First-principles data

## theta-alumina, oxygen-site vacancy (V$_\text{O}$), on O bonded to 3 Al at 1.79 Å on average, magnetization 1 μB per cell at charge +1 and 0 μB per cell at charge 0, not the lowest-energy form at charge +1
DFT-r2SCAN results
remark: one charge is never the lowest (negative U); such barriers missed their lab check, and real ones can be far lower
classical thermal barrier for electron capture from the 1D configuration-coordinate model, starting charge state +1: 0.76 eV
Marcus barrier height for electron trapping at the defect with charge +1: 0.76 eV
activation barrier for capture of a hole at charge 0, Marcus model: 0.03 eV

## h-boron nitride, substitutional oxygen on the nitrogen site (O$_\text{N}$), spin-polarized, total moment 0 μB at charge state +1 and 1 μB at charge state 0
DFT-HSE06 results
remark: the carrier changes its orbital on the way; from an extrapolated curve; such barriers missed their lab check, and real ones can be far lower
classical thermal barrier for electron capture from the 1D configuration-coordinate model, starting charge state +1: 0.02 eV
Marcus barrier height for electron trapping at the defect with charge +1: 0.06 eV
activation barrier for capture of a hole at charge 0, Marcus model: 2.43 eV

## low quartz (silica), sulfur–hydrogen complex (S$_\text{O}$–H$_\text{i}$), net spin moment: 1 μB for charge 0, 0 μB for charge -1, metastable defect configuration for charge -1
DD-r²SCAN results
remark: one charge is never the lowest (negative U); one vibration describes it poorly; such barriers missed their lab check, and real ones can be far lower
classical thermal barrier for electron capture from the 1D configuration-coordinate model, starting charge state 0: 0.49 eV
Marcus barrier height for electron trapping at the defect with charge 0: 0.12 eV
activation barrier for capture of a hole at charge -1, Marcus model: 1.36 eV

## cubic Y2O3 [Ia-3], Ti on Y's site, on the Y site with 6 O neighbours at a mean 2.28 Å, net spin 1 μB at charge 0 and 2 μB at charge -1
HISS results
remark: a lower electronic state was found; such barriers missed their lab check, and real ones can be far lower
classical thermal barrier for electron capture from the 1D configuration-coordinate model, starting charge state 0: 0.09 eV
Marcus barrier height for electron trapping at the defect with charge 0: 0.09 eV

## β-silicon nitride, boron–carbon complex (B$_\text{Si}$–C$_\text{Si}$), spin-polarized, total moment 0 μB at charge state -1 and 1 μB at charge state -2
DFT-HSE06 results
remark: the pair isn't bound at some charges; from an extrapolated curve; such barriers missed their lab check, and real ones can be far lower
classical thermal barrier for electron capture from the 1D configuration-coordinate model, starting charge state -1: 0.17 eV
Marcus barrier height for electron trapping at the defect with charge -1: 0.02 eV

## rutile titanium dioxide [P4$_{2}$/mnm], substitutional gold on the titanium site (Au$_\text{Ti}$), spin-polarized, total moment 0 μB at charge state -1 and 1 μB at charge state -2
HISS results
remark: depends on the cell's size; the host also self-traps holes; a lower state was found; such barriers missed their lab check, and real ones can be far lower
E$_{b}$,p (classical, CC diagram, q = -2 before capture): 0.51 eV
activation barrier for capture of a hole at charge -2, Marcus model: 0.51 eV

## 4H-silicon carbide [P6$_{3}$mc], chlorine–hydrogen complex (Cl$_\text{C}$–H$_\text{i}$), quasi-cubic C site, spin moment 0 μB in charge state +2 and 1 μB in charge state +1
DFT-r2SCAN results
remark: depends on the cell's size; such barriers missed their lab check, and real ones can be far lower
E$_{b}$,p (classical, CC diagram, q = +1 before capture): 0.60 eV
activation barrier for capture of a hole at charge +1, Marcus model: 0.78 eV

## beta-gallium oxide, carbon–hydrogen complex (C$_\text{O}$–H$_\text{i}$), on O bonded to 3 Ga at 1.91 Å on average, magnetization 0 μB per cell at charge +3 and 1 μB per cell at charge +2, not the lowest-energy form at charge +3
DD-r²SCAN results
remark: it has rearranged away from the named sites; one charge is never the lowest (negative U); the host also self-traps holes; such barriers missed their lab check, and real ones can be far lower
E$_{b}$,p (classical, CC diagram, q = +2 before capture): 0.12 eV
activation barrier for capture of a hole at charge +2, Marcus model: 0.12 eV

## IGZO [P2/m], lithium–lithium complex (Li$_\text{Zn}$–Li$_\text{Zn}$), cation-ordered cell, M = 1 μB at charge +1, M = 0 μB at charge 0
HISS results
remark: such barriers missed their lab check, and real ones can be far lower
classical thermal barrier for electron capture from the 1D configuration-coordinate model, starting charge state +1: 0.65 eV

## monoclinic hafnium oxide, niobium–silicon complex (Nb$_\text{Hf}$–Si$_\text{Hf}$), net spin moment: 2 μB for charge -1, 1 μB for charge -2, metastable defect configuration for charge -2
DFT-r2SCAN results
remark: from an extrapolated curve; such barriers missed their lab check, and real ones can be far lower
classical thermal barrier for electron capture from the 1D configuration-coordinate model, starting charge state -1: 0.15 eV
Marcus barrier height for electron trapping at the defect with charge -1: 0.16 eV

## diamond cubic silicon [Fd-3m], germanium–zinc complex (Ge$_\text{Si}$–Zn$_\text{Si}$), spin-polarized, total moment 2 μB at charge state 0 and 1 μB at charge state -1
DD-r²SCAN results
remark: the spin is unsure; from an extrapolated curve; such barriers missed their lab check, and real ones can be far lower
classical thermal barrier for electron capture from the 1D configuration-coordinate model, starting charge state 0: 1.57 eV
Marcus barrier height for electron trapping at the defect with charge 0: 1.29 eV
E$_{b}$,p (classical, CC diagram, q = -1 before capture): 0.12 eV
activation barrier for capture of a hole at charge -1, Marcus model: 0.09 eV

## α-gallium nitride, iron–vacancy complex (Fe$_\text{Ga}$–V$_\text{N}$), spin-polarized, total moment 4 μB at charge state +2 and 5 μB at charge state +1
HISS results
remark: such barriers missed their lab check, and real ones can be far lower
classical thermal barrier for electron capture from the 1D configuration-coordinate model, starting charge state +2: 0.76 eV
Marcus barrier height for electron trapping at the defect with charge +2: 0.48 eV
activation barrier for capture of a hole at charge +1, Marcus model: 0.02 eV